DFT results

N<sub>2</sub>H<sub>4</sub>* dissociation to NH<sub>2</sub>NH* + H* on O/Ru(10-15) with 8.9 O atoms/nm², simulation cell of 1.35 nm² in the surface plane / harmonic transition-state theory on optB88-vdW//rev-vdW-DF2 (remark: the same calculation in rev-vdW-DF2 missed its lab check on clean surfaces' barriers; the layer rearranges into a higher form than its reference, and a lower one may exist; the search may have missed a lower arrangement of the layer; any barrier to entering the layer is left out) / log10 of the reactive sticking coefficient at 300 °C, neglecting site blocking by the layer 0.0
HCOOH* → HCOO* + H* on Mo(110) precovered with 10.7 CO/nm², simulation cell of 1.12 nm² in the surface plane / harmonic transition-state theory on optB88-vdW//rev-vdW-DF2 (remark: the same calculation in rev-vdW-DF2 missed its lab check on clean surfaces' barriers; any barrier to entering the layer is left out) / log10 of the reactive sticking coefficient at 300 °C, neglecting site blocking by the layer -5.0
RhF<sub>6</sub>* dissociation to RhF<sub>5</sub>* + F* on Si/Rh(111) with 9.9 Si atoms/nm², simulation cell of 1.01 nm² in the surface plane / harmonic transition-state theory on r2SCAN+rVV10//rev-vdW-DF2 (remark: the same calculation in rev-vdW-DF2 missed its lab check on clean surfaces' barriers; the slab's lower magnetic state isn't used; may be too fast, as any rise to the separated fragments isn't counted; further bonds break past the saddle) / log10 of the reactive sticking coefficient at 300 °C 0.0